| crystal | symmetry | functional | result |
|---|---|---|---|
| CsVTeO6 | P41 | r²SCAN | mass per unit volume 5.28 g/cm³; E<sub>compound</sub> − E<sub>competing</sub> phases 21 meV/atom; cohesive energy E<sub>c</sub> 4.61 eV/atom |
| TlRe3Se4Cl2 | P-1 | r2SCAN+rVV10 | atomic volume 23.6 Å3/atom |